When a (100) slab of Pd₈Ta (I4/mmm, tetragonal) (d_slab = 12.4 Å) is calculated with GGA-PBEsol, the D(E) averaged from about 0.2 eV below to about 0.2 eV above EF is 0.937 states/eV per atom.
We ran r²SCAN+D3(BJ) on a (110) slab of AlCuPdZn (P4mm, tetragonal) (d_slab = 10.7 Å) and found that its D(E) averaged from about 0.2 eV below to about 0.2 eV above EF is 0.329 states/eV per atom.
We ran r²SCAN on a (100)-oriented film of CaPd₂Sn (ca. 8 Å thick, in the ordered crystal's own setting, outermost Sn sites occupied by Pb) and found that its D(E) averaged from about 0.2 eV below to about 0.2 eV above EF is 0.546 states/eV per atom.
When the (100) surface of UCoP2 (P4/nmm) (7.3 Å film) is calculated with BEEF-vdW, the D(E) averaged from about 0.2 eV below to about 0.2 eV above EF is 1.432 states/eV per atom, the spin polarisation of the electronic states near the Fermi level is 52.39 % and the maximum local spin moment is 1.662 Bohr magnetons.
We ran OFR2 on Co₂Y₃ (P-3m1, trigonal) and found that its D(E) averaged from about 0.2 eV below to about 0.2 eV above EF is 0.661 states/eV per atom.
When a (110) slab of rutile molybdenum dioxide (P4₂/mnm, tetragonal) (d_slab = 13.1 Å) is calculated with GGA-PBEsol, the D(E) averaged from about 0.2 eV below to about 0.2 eV above EF is 0.545 states/eV per atom, the spin polarisation of the electronic states near the Fermi level is 1.85 % and the maximum local spin moment is 1.142 Bohr magnetons.
We ran BEEF-vdW on C₃La₂Mo₂ (C2/m, monoclinic) and found that its D(E) averaged from about 0.2 eV below to about 0.2 eV above EF is 0.439 states/eV per atom.
We ran r²SCAN on the (110) surface of TaPt (P4/mmm) (5.9 Å film) and found that its D(E) averaged from about 0.2 eV below to about 0.2 eV above EF is 0.742 states/eV per atom.